{"formula": "CaMnO4Sc", "sg": "P212121", "xc": "PBE+U", "energy of formation [eV per atom]": -2.99}
{"formula": "In4O7V2", "sg": "P-3m1", "xc": "r2SCAN", "energy of formation [eV per atom]": -1.82}
{"formula": "B6Co21Mn2", "sg": "Fm-3m", "xc": "MACE-MPA-0 (machine-learned potential)", "energy of formation [eV per atom]": -0.17}
{"formula": "Ga2Al2GeO8", "sg": "C2/m", "xc": "PBEsol", "energy of formation [eV per atom]": -2.31}
{"formula": "Ba2CuO6W", "sg": "I4/mmm", "xc": "r2SCAN", "energy of formation [eV per atom]": -2.50}
{"formula": "GeC3", "sg": "P-4m2", "xc": "PET-OMAD-S (machine-learned potential)", "energy of formation [eV per atom]": 0.80}
{"formula": "Cd2MnO3", "sg": "Immm", "xc": "PBE+U", "energy of formation [eV per atom]": -1.55}
{"formula": "Ta2AuAg", "sg": "Pmmm", "xc": "PBEsol", "remark": "doubtful: it includes the strain energy of another functional's geometry", "energy of formation [eV per atom]": 0.13}
{"formula": "HfW3O8", "sg": "P2/m", "xc": "LDA", "remark": "doubtful: it includes the strain energy of another functional's geometry", "energy of formation [eV per atom]": -2.55}
{"formula": "CdS4Zn3", "sg": "P4mm", "xc": "SevenNet-l3i5 (machine-learned potential)", "remark": "doubtful: it includes the strain energy of another functional's geometry", "energy of formation [eV per atom]": -0.28}
{"formula": "CoNi7Si4", "sg": "P-3m1", "xc": "PBE", "energy of formation [eV per atom]": -0.49}
{"formula": "Si8Ta7Zr", "sg": "Pmmm", "xc": "PBE", "remark": "doubtful: it includes the strain energy of another functional's geometry", "energy of formation [eV per atom]": -0.26}
{"formula": "L12 AuAg3", "sg": "Pm-3m", "xc": "PW91", "energy of formation [eV per atom]": -0.05}
{"formula": "epsilon-GaTe", "xc": "LDA", "remark": "doubtful: it includes the strain energy of another functional's geometry", "energy of formation [eV per atom]": -0.29, "lab value": "GaTe (C2/m): formation enthalpy -78.8 kJ/mol (298 K, calorimetry)"}
{"formula": "BiTaC2", "sg": "P63mc", "xc": "LAK", "remark": "doubtful: it includes the strain energy of another functional's geometry", "energy of formation [eV per atom]": 0.70}
{"formula": "N8PbSi5", "sg": "Pm", "xc": "PET-OMAD-S+D3(BJ) (machine-learned potential)", "energy of formation [eV per atom]": -0.82}